Relaxed structures from a DFT study of AlH(CH3)2 adsorbed on Al/Ir-terminated IrAl(110) precovered with 2.9 PF3 per nm²

They can include metastable forms and reference structures, such as a clean host or a free molecule. Learned potentials proposed many of the starting structures, and made any amorphous part.

A slab (Al33C2F9H7Ir32P3), relaxed in rev-vdW-DF2 with the first 32 atoms held:
86
Lattice="10.4141 0 0 -3.4714 9.8185 0 0 0 25" pbc="T T F"
Ir 0.868 1.227 6
Al 3.471 1.227 6
Ir 6.075 1.227 6
Al 8.678 1.227 6
Al 0 3.682 6
Ir 2.603 3.682 6
Al 5.207 3.682 6
Ir 7.81 3.682 6
Ir -0.868 6.136 6
Al 1.736 6.136 6
Ir 4.339 6.136 6
Al 6.943 6.136 6
Al -1.736 8.591 6
Ir 0.868 8.591 6
Al 3.471 8.591 6
Ir 6.075 8.591 6
Al 0 0 8.126
Ir 2.603 0 8.126
Al 5.207 0 8.126
Ir 7.81 0 8.126
Ir -0.868 2.455 8.126
Al 1.736 2.455 8.126
Ir 4.339 2.455 8.126
Al 6.943 2.455 8.126
Al -1.736 4.909 8.126
Ir 0.868 4.909 8.126
Al 3.471 4.909 8.126
Ir 6.075 4.909 8.126
Ir -2.603 7.364 8.126
Al 0 7.364 8.126
Ir 2.603 7.364 8.126
Al 5.207 7.364 8.126
Ir 6.114 1.191 10.238
Ir 2.553 3.727 10.225
Ir -0.826 6.11 10.235
Ir 4.379 6.109 10.229
Ir 0.812 8.636 10.242
Ir 6.025 8.611 10.212
Ir 0.872 1.225 10.256
Al 8.672 1.217 10.295
Al 3.472 1.252 10.257
Al -0.005 3.686 10.263
Al 5.194 3.669 10.256
Ir 7.812 3.68 10.273
Al 6.959 6.144 10.258
Al 1.742 6.17 10.251
Al -1.753 8.579 10.259
Al 3.454 8.587 10.267
Ir 4.305 2.475 12.262
Ir 2.594 7.381 12.258
Ir 7.794 7.366 12.264
Al 6.912 9.751 12.34
Al 1.761 2.492 12.389
Al 6.843 2.468 12.361
Ir 9.524 2.479 12.436
Al 3.451 4.925 12.411
Al 8.652 4.953 12.448
Al -0.027 7.386 12.417
Al 5.201 7.38 12.388
Ir 2.567 0.027 12.503
Al 5.174 0.02 12.465
Ir 0.85 4.949 12.499
Ir 6.05 4.925 12.504
Ir 7.745 0.009 12.559
H -0.105 2.183 13.857
Al 8.45 1.5 14.43
H 4.184 8.009 14.638
P 5.949 4.908 14.662
P 0.918 4.992 14.668
C 4.44 9.079 14.686
P -0.98 9.774 14.658
H 5.423 9.109 15.195
F 1.107 0.205 15.418
F 4.684 5.511 15.411
F 1.703 6.118 15.444
F -0.596 8.452 15.442
H 3.673 9.487 15.365
F 3.354 0.95 15.528
F 5.97 3.533 15.451
F 1.506 3.752 15.467
F -0.435 5.097 15.486
F 7.041 5.647 15.531
C 8.499 1.952 16.323
H 8.645 3.032 16.46
H 9.349 1.435 16.798
H 7.584 1.655 16.855

A slab (Al33C2F9H7Ir32P3), relaxed in rev-vdW-DF2 with the first 32 atoms held:
86
Lattice="10.4141 0 0 -3.4714 9.8185 0 0 0 25" pbc="T T F"
Ir 0.868 1.227 6
Al 3.471 1.227 6
Ir 6.075 1.227 6
Al 8.678 1.227 6
Al 0 3.682 6
Ir 2.603 3.682 6
Al 5.207 3.682 6
Ir 7.81 3.682 6
Ir -0.868 6.136 6
Al 1.736 6.136 6
Ir 4.339 6.136 6
Al 6.943 6.136 6
Al -1.736 8.591 6
Ir 0.868 8.591 6
Al 3.471 8.591 6
Ir 6.075 8.591 6
Al 0 0 8.126
Ir 2.603 0 8.126
Al 5.207 0 8.126
Ir 7.81 0 8.126
Ir -0.868 2.455 8.126
Al 1.736 2.455 8.126
Ir 4.339 2.455 8.126
Al 6.943 2.455 8.126
Al -1.736 4.909 8.126
Ir 0.868 4.909 8.126
Al 3.471 4.909 8.126
Ir 6.075 4.909 8.126
Ir -2.603 7.364 8.126
Al 0 7.364 8.126
Ir 2.603 7.364 8.126
Al 5.207 7.364 8.126
Ir 6.114 1.191 10.238
Ir 2.553 3.727 10.225
Ir -0.826 6.11 10.235
Ir 4.379 6.109 10.229
Ir 0.812 8.636 10.243
Ir 6.025 8.611 10.212
Ir 0.873 1.225 10.256
Al 8.673 1.218 10.295
Al 3.472 1.252 10.257
Al -0.005 3.686 10.263
Al 5.194 3.669 10.255
Ir 7.812 3.68 10.273
Al 6.959 6.144 10.258
Al 1.743 6.17 10.251
Al -1.753 8.579 10.259
Al 3.454 8.587 10.267
Ir 4.305 2.475 12.261
Ir 2.595 7.382 12.259
Ir 7.794 7.366 12.265
Al 6.912 9.751 12.341
Al 1.761 2.492 12.388
Al 6.843 2.469 12.36
Ir 9.525 2.48 12.435
Al 3.452 4.925 12.41
Al 8.653 4.953 12.448
Al -0.027 7.386 12.417
Al 5.201 7.38 12.388
Ir 2.566 0.027 12.503
Al 5.174 0.02 12.465
Ir 0.851 4.95 12.499
Ir 6.05 4.924 12.505
Ir 7.745 0.011 12.558
H -0.105 2.184 13.857
Al 8.448 1.503 14.43
H 4.187 8.02 14.642
P 5.951 4.91 14.663
P 0.925 4.992 14.668
C 4.438 9.09 14.691
P -0.981 9.775 14.659
H 5.419 9.124 15.203
F 1.108 0.213 15.418
F 4.708 5.555 15.414
F 1.716 6.116 15.441
F -0.603 8.452 15.443
H 3.667 9.498 15.366
F 3.358 0.948 15.529
F 5.927 3.535 15.45
F 1.512 3.75 15.464
F -0.425 5.101 15.49
F 7.067 5.613 15.53
C 8.489 1.973 16.318
H 8.617 3.057 16.445
H 9.347 1.475 16.798
H 7.578 1.666 16.852

A slab (Al33C2F9H7Ir32P3), relaxed in rev-vdW-DF2 with the first 32 atoms held:
86
Lattice="10.4141 0 0 -3.4714 9.8185 0 0 0 25" pbc="T T F"
Ir 0.868 1.227 6
Al 3.471 1.227 6
Ir 6.075 1.227 6
Al 8.678 1.227 6
Al 0 3.682 6
Ir 2.603 3.682 6
Al 5.207 3.682 6
Ir 7.81 3.682 6
Ir -0.868 6.136 6
Al 1.736 6.136 6
Ir 4.339 6.136 6
Al 6.943 6.136 6
Al -1.736 8.591 6
Ir 0.868 8.591 6
Al 3.471 8.591 6
Ir 6.075 8.591 6
Al 0 0 8.126
Ir 2.603 0 8.126
Al 5.207 0 8.126
Ir 7.81 0 8.126
Ir -0.868 2.455 8.126
Al 1.736 2.455 8.126
Ir 4.339 2.455 8.126
Al 6.943 2.455 8.126
Al -1.736 4.909 8.126
Ir 0.868 4.909 8.126
Al 3.471 4.909 8.126
Ir 6.075 4.909 8.126
Ir -2.603 7.364 8.126
Al 0 7.364 8.126
Ir 2.603 7.364 8.126
Al 5.207 7.364 8.126
Ir 6.113 1.192 10.233
Ir 2.554 3.727 10.226
Ir -0.825 6.111 10.235
Ir 4.38 6.109 10.228
Ir 0.812 8.635 10.24
Ir 6.024 8.614 10.215
Ir 0.873 1.224 10.259
Al 8.673 1.218 10.294
Al 3.469 1.251 10.259
Al -0.004 3.684 10.262
Al 5.193 3.667 10.256
Ir 7.813 3.68 10.271
Al 6.959 6.143 10.257
Al 1.741 6.166 10.256
Al -1.756 8.579 10.258
Al 3.452 8.584 10.267
Ir 4.3 2.472 12.265
Ir 2.588 7.373 12.264
Ir 7.792 7.362 12.263
Al 5.178 0.017 12.447
Al 1.752 2.506 12.392
Al 6.834 2.475 12.357
Ir 9.518 2.476 12.434
Al 3.473 4.925 12.418
Al -1.741 4.952 12.442
Al -0.034 7.402 12.419
Al 5.195 7.383 12.386
Al 6.917 9.751 12.358
Ir 2.565 0.032 12.504
Ir 7.742 0.006 12.547
Ir 6.058 4.933 12.501
Ir 0.856 4.952 12.504
H -0.134 2.19 13.87
Al 8.409 1.518 14.42
H 4.053 8.076 14.641
P 2.603 0.098 14.663
P 6.139 5 14.659
P 1.045 5.156 14.656
C 4.354 9.131 14.694
H 5.328 9.117 15.223
F 2.031 1.371 15.427
F 2.469 5.124 15.357
F 7.536 5.141 15.402
F 0.517 6.461 15.387
H 3.594 9.581 15.353
F 3.974 0.019 15.457
F 5.588 3.79 15.515
F 5.404 6.149 15.467
F -1.647 8.836 15.512
F 0.348 4.112 15.615
C 8.331 1.991 16.308
H 8.565 3.051 16.465
H 7.339 1.784 16.739
H 9.068 1.395 16.871

A slab (Al33C2F9H7Ir32P3), relaxed in rev-vdW-DF2 with the first 32 atoms held:
86
Lattice="10.4141 0 0 -3.4714 9.8185 0 0 0 25" pbc="T T F"
Ir 0.868 1.227 6
Al 3.471 1.227 6
Ir 6.075 1.227 6
Al 8.678 1.227 6
Al 0 3.682 6
Ir 2.603 3.682 6
Al 5.207 3.682 6
Ir 7.81 3.682 6
Ir -0.868 6.136 6
Al 1.736 6.136 6
Ir 4.339 6.136 6
Al 6.943 6.136 6
Al -1.736 8.591 6
Ir 0.868 8.591 6
Al 3.471 8.591 6
Ir 6.075 8.591 6
Al 0 0 8.126
Ir 2.603 0 8.126
Al 5.207 0 8.126
Ir 7.81 0 8.126
Ir -0.868 2.455 8.126
Al 1.736 2.455 8.126
Ir 4.339 2.455 8.126
Al 6.943 2.455 8.126
Al -1.736 4.909 8.126
Ir 0.868 4.909 8.126
Al 3.471 4.909 8.126
Ir 6.075 4.909 8.126
Ir -2.603 7.364 8.126
Al 0 7.364 8.126
Ir 2.603 7.364 8.126
Al 5.207 7.364 8.126
Ir 6.114 1.191 10.238
Ir 2.553 3.727 10.225
Ir -0.826 6.11 10.235
Ir 4.379 6.109 10.229
Ir 0.812 8.636 10.243
Ir 6.025 8.611 10.212
Ir 0.872 1.225 10.256
Al 8.672 1.218 10.295
Al 3.472 1.252 10.257
Al -0.005 3.686 10.263
Al 5.194 3.67 10.255
Ir 7.812 3.68 10.273
Al 6.959 6.144 10.258
Al 1.742 6.17 10.251
Al -1.753 8.579 10.259
Al 3.454 8.587 10.267
Ir 4.304 2.475 12.261
Ir 2.595 7.382 12.259
Ir 7.793 7.366 12.265
Al 6.912 9.751 12.34
Al 1.761 2.492 12.389
Al 6.843 2.469 12.36
Ir 9.524 2.479 12.436
Al 3.451 4.925 12.41
Al 8.652 4.953 12.449
Al -0.028 7.387 12.417
Al 5.201 7.381 12.388
Ir 2.566 0.028 12.503
Al 5.174 0.02 12.465
Ir 0.851 4.95 12.499
Ir 6.05 4.924 12.505
Ir 7.745 0.012 12.558
H -0.107 2.182 13.858
Al 8.445 1.505 14.429
H 4.199 8.02 14.642
P 5.947 4.912 14.663
P 0.923 4.993 14.668
C 4.444 9.091 14.689
P -0.981 9.776 14.659
H 5.426 9.13 15.201
F 1.107 0.213 15.418
F 4.703 5.557 15.411
F 1.714 6.115 15.442
F -0.603 8.453 15.444
H 3.673 9.494 15.366
F 3.357 0.95 15.528
F 5.921 3.537 15.451
F 1.508 3.75 15.465
F -0.428 5.103 15.489
F 7.062 5.614 15.532
C 8.477 1.979 16.317
H 8.606 3.063 16.443
H 9.331 1.48 16.803
H 7.562 1.674 16.846

A slab (Al33C2F9H7Ir32P3), relaxed in rev-vdW-DF2 with the first 32 atoms held:
86
Lattice="10.4141 0 0 -3.4714 9.8185 0 0 0 25" pbc="T T F"
Ir 0.868 1.227 6
Al 3.471 1.227 6
Ir 6.075 1.227 6
Al 8.678 1.227 6
Al 0 3.682 6
Ir 2.603 3.682 6
Al 5.207 3.682 6
Ir 7.81 3.682 6
Ir -0.868 6.136 6
Al 1.736 6.136 6
Ir 4.339 6.136 6
Al 6.943 6.136 6
Al -1.736 8.591 6
Ir 0.868 8.591 6
Al 3.471 8.591 6
Ir 6.075 8.591 6
Al 0 0 8.126
Ir 2.603 0 8.126
Al 5.207 0 8.126
Ir 7.81 0 8.126
Ir -0.868 2.455 8.126
Al 1.736 2.455 8.126
Ir 4.339 2.455 8.126
Al 6.943 2.455 8.126
Al -1.736 4.909 8.126
Ir 0.868 4.909 8.126
Al 3.471 4.909 8.126
Ir 6.075 4.909 8.126
Ir -2.603 7.364 8.126
Al 0 7.364 8.126
Ir 2.603 7.364 8.126
Al 5.207 7.364 8.126
Ir 6.114 1.191 10.239
Ir 2.553 3.727 10.225
Ir -0.826 6.11 10.235
Ir 4.379 6.109 10.229
Ir 0.812 8.636 10.242
Ir 6.025 8.611 10.212
Ir 0.872 1.225 10.256
Al 8.672 1.218 10.295
Al 3.472 1.252 10.257
Al -0.005 3.686 10.263
Al 5.194 3.669 10.256
Ir 7.812 3.68 10.273
Al 6.959 6.144 10.257
Al 1.742 6.17 10.251
Al -1.753 8.579 10.258
Al 3.454 8.587 10.267
Ir 4.306 2.475 12.262
Ir 2.594 7.381 12.259
Ir 7.795 7.366 12.264
Al 6.912 9.751 12.34
Al 1.762 2.492 12.389
Al 6.844 2.468 12.363
Ir 9.524 2.479 12.436
Al 3.451 4.924 12.411
Al 8.652 4.953 12.448
Al -0.027 7.386 12.416
Al 5.202 7.38 12.388
Ir 2.566 0.027 12.502
Al 5.174 0.02 12.465
Ir 0.85 4.949 12.499
Ir 6.051 4.926 12.504
Ir 7.745 0.008 12.559
H -0.102 2.185 13.855
Al 8.455 1.496 14.431
H 4.16 8.011 14.637
P 5.948 4.916 14.662
P 0.914 4.993 14.668
C 4.428 9.078 14.688
P -0.983 9.773 14.658
H 5.411 9.098 15.197
F 1.103 0.203 15.416
F 4.674 5.504 15.407
F 1.696 6.119 15.445
F -0.599 8.451 15.443
H 3.665 9.494 15.366
F 3.349 0.95 15.53
F 5.987 3.544 15.456
F 1.499 3.753 15.469
F -0.442 5.098 15.482
F 7.028 5.674 15.528
C 8.512 1.948 16.323
H 8.653 3.029 16.458
H 9.365 1.434 16.795
H 7.599 1.648 16.858

A slab (Al33C2F9H7Ir32P3), relaxed in rev-vdW-DF2 with the first 32 atoms held:
86
Lattice="10.4141 0 0 -3.4714 9.8185 0 0 0 25" pbc="T T F"
Ir 0.868 1.227 6
Al 3.471 1.227 6
Ir 6.075 1.227 6
Al 8.678 1.227 6
Al 0 3.682 6
Ir 2.603 3.682 6
Al 5.207 3.682 6
Ir 7.81 3.682 6
Ir -0.868 6.136 6
Al 1.736 6.136 6
Ir 4.339 6.136 6
Al 6.943 6.136 6
Al -1.736 8.591 6
Ir 0.868 8.591 6
Al 3.471 8.591 6
Ir 6.075 8.591 6
Al 0 0 8.126
Ir 2.603 0 8.126
Al 5.207 0 8.126
Ir 7.81 0 8.126
Ir -0.868 2.455 8.126
Al 1.736 2.455 8.126
Ir 4.339 2.455 8.126
Al 6.943 2.455 8.126
Al -1.736 4.909 8.126
Ir 0.868 4.909 8.126
Al 3.471 4.909 8.126
Ir 6.075 4.909 8.126
Ir -2.603 7.364 8.126
Al 0 7.364 8.126
Ir 2.603 7.364 8.126
Al 5.207 7.364 8.126
Ir 0.853 1.242 10.249
Ir 6.072 1.233 10.194
Ir 7.858 3.644 10.232
Ir 2.614 3.68 10.191
Al 5.22 3.696 10.235
Ir -0.917 6.17 10.232
Ir 4.293 6.165 10.23
Ir 6.125 8.552 10.23
Al 3.479 1.237 10.279
Al 8.677 1.204 10.269
Al 0.012 3.696 10.265
Al 1.717 6.13 10.269
Al 6.928 6.109 10.274
Al -1.726 8.603 10.289
Ir 0.878 8.589 10.254
Al 3.479 8.604 10.267
Ir 4.353 2.462 12.317
Ir 0.86 4.914 12.269
Ir 6.059 4.872 12.265
Ir 4.352 9.802 12.27
Ir 2.644 0.008 12.408
Al 1.759 2.502 12.438
Al 8.679 4.88 12.409
Al 5.198 7.343 12.411
Al 0.001 7.369 12.442
Al -3.457 9.8 12.417
Al 5.251 0.016 12.475
Al 6.89 2.425 12.474
Ir 9.552 2.425 12.498
Al 3.477 4.837 12.474
Ir 2.601 7.337 12.501
Ir 7.808 7.336 12.512
H 2.32 0.166 14.009
Al 3.777 1.604 14.611
P 9.322 2.354 14.654
P 2.599 7.071 14.655
P 7.69 7.18 14.68
H 6.011 0.266 15.215
F 7.868 2.283 15.282
H 1.781 3.245 15.274
F 3.035 5.668 15.256
F 8.007 5.8 15.384
F 6.322 7.46 15.421
F 9.932 1.147 15.473
F 1.253 7.208 15.473
F -0.566 3.528 15.557
F 3.517 7.948 15.579
F -1.815 8.083 15.596
C 5.12 0.67 15.713
C 2.482 2.552 15.758
H 1.186 9.683 16.306
H 5.488 1.431 16.425
H 1.905 1.846 16.377
H 3.093 3.164 16.444

A slab (Al33C2F9H7Ir32P3), relaxed in rev-vdW-DF2 with the first 32 atoms held:
86
Lattice="10.4141 0 0 -3.4714 9.8185 0 0 0 27.5" pbc="T T F"
Ir 0.868 1.227 6
Al 3.471 1.227 6
Ir 6.075 1.227 6
Al 8.678 1.227 6
Al 0 3.682 6
Ir 2.603 3.682 6
Al 5.207 3.682 6
Ir 7.81 3.682 6
Ir -0.868 6.136 6
Al 1.736 6.136 6
Ir 4.339 6.136 6
Al 6.943 6.136 6
Al -1.736 8.591 6
Ir 0.868 8.591 6
Al 3.471 8.591 6
Ir 6.075 8.591 6
Al 0 0 8.126
Ir 2.603 0 8.126
Al 5.207 0 8.126
Ir 7.81 0 8.126
Ir -0.868 2.455 8.126
Al 1.736 2.455 8.126
Ir 4.339 2.455 8.126
Al 6.943 2.455 8.126
Al -1.736 4.909 8.126
Ir 0.868 4.909 8.126
Al 3.471 4.909 8.126
Ir 6.075 4.909 8.126
Ir -2.603 7.364 8.126
Al 0 7.364 8.126
Ir 2.603 7.364 8.126
Al 5.207 7.364 8.126
Ir 0.871 1.225 10.197
Al 8.679 1.228 10.249
Ir 6.03 1.262 10.232
Ir 2.648 3.647 10.232
Ir 7.806 3.684 10.196
Ir -0.915 6.167 10.232
Ir 4.292 6.169 10.233
Ir 0.914 8.558 10.234
Ir 6.123 8.561 10.232
Al 3.465 1.21 10.275
Al 0.001 3.683 10.251
Al 5.215 3.701 10.274
Al 1.719 6.113 10.278
Al 6.929 6.125 10.275
Al -1.721 8.606 10.275
Al 3.489 8.616 10.275
Ir 7.838 0.037 12.263
Ir -0.868 2.454 12.271
Ir 0.846 4.876 12.269
Ir 6.069 4.918 12.281
Ir -0.858 9.816 12.281
Al 5.228 0 12.42
Al 3.456 4.895 12.42
Al -0.007 7.345 12.423
Al 5.201 7.384 12.416
Al 0.003 0.044 12.488
Al 1.69 2.44 12.488
Ir 4.342 2.452 12.506
Al 6.984 2.472 12.486
Al 8.681 4.861 12.482
Ir -2.604 7.365 12.508
Ir 2.602 7.364 12.508
P 4.32 2.391 14.677
P 2.585 7.296 14.677
P 7.758 7.324 14.677
F 4.612 1.026 15.42
F 3.241 6.07 15.433
F 6.39 7.582 15.435
H 9.386 1.789 15.543
F 3.009 2.767 15.471
F 5.322 3.29 15.495
F 8.161 6.009 15.453
F 1.208 7.286 15.453
F -1.774 8.332 15.504
F 3.281 8.439 15.51
H 0.42 0.854 16.009
C -0.392 1.492 16.393
H 0.087 2.418 16.76
H 6.454 0.515 17.62
Al 8.991 0.645 17.836
H 6.921 2.207 17.834
C 7.137 1.182 18.174
H 6.204 9.33 18.733
H 6.856 1.104 19.235

A slab (Al32F9Ir32P3), relaxed in rev-vdW-DF2 with the first 32 atoms held:
76
Lattice="10.4141 0 0 -3.4714 9.8185 0 0 0 25" pbc="T T F"
Ir 0.868 1.227 6
Al 3.471 1.227 6
Ir 6.075 1.227 6
Al 8.678 1.227 6
Al 0 3.682 6
Ir 2.603 3.682 6
Al 5.207 3.682 6
Ir 7.81 3.682 6
Ir -0.868 6.136 6
Al 1.736 6.136 6
Ir 4.339 6.136 6
Al 6.943 6.136 6
Al -1.736 8.591 6
Ir 0.868 8.591 6
Al 3.471 8.591 6
Ir 6.075 8.591 6
Al 0 0 8.126
Ir 2.603 0 8.126
Al 5.207 0 8.126
Ir 7.81 0 8.126
Ir -0.868 2.455 8.126
Al 1.736 2.455 8.126
Ir 4.339 2.455 8.126
Al 6.943 2.455 8.126
Al -1.736 4.909 8.126
Ir 0.868 4.909 8.126
Al 3.471 4.909 8.126
Ir 6.075 4.909 8.126
Ir -2.603 7.364 8.126
Al 0 7.364 8.126
Ir 2.603 7.364 8.126
Al 5.207 7.364 8.126
Al 3.472 1.228 10.249
Ir 6.078 1.225 10.196
Ir 0.823 1.262 10.232
Ir 7.855 3.647 10.232
Ir 2.6 3.684 10.196
Ir -0.915 6.169 10.232
Ir 4.292 6.167 10.232
Ir 0.915 8.561 10.232
Ir 6.121 8.558 10.232
Al 8.672 1.211 10.274
Al 0.008 3.701 10.273
Al 5.207 3.682 10.25
Al 1.722 6.125 10.274
Al 6.926 6.113 10.277
Al -1.718 8.616 10.274
Al 3.486 8.606 10.273
Ir 2.63 0.038 12.263
Ir 4.338 2.454 12.271
Ir 0.862 4.919 12.279
Ir 6.052 4.877 12.267
Ir 4.35 9.817 12.279
Al 0.021 -0.001 12.417
Al 8.664 4.896 12.419
Al 5.199 7.346 12.419
Al -0.008 7.383 12.417
Al 5.21 0.046 12.487
Al 6.896 2.44 12.482
Ir -0.865 2.454 12.503
Al 1.778 2.473 12.487
Al 3.473 4.86 12.482
Ir 2.601 7.367 12.503
Ir 7.809 7.362 12.504
P 9.522 2.394 14.672
P 2.553 7.321 14.672
P 7.763 7.296 14.674
F 9.948 1.068 15.423
F -2.099 6.022 15.432
F 1.161 7.279 15.422
F 6.377 7.384 15.432
F 8.171 2.633 15.455
F 0.003 3.393 15.497
F 3.229 6.128 15.456
F -1.886 8.384 15.513
F 3.195 8.499 15.497
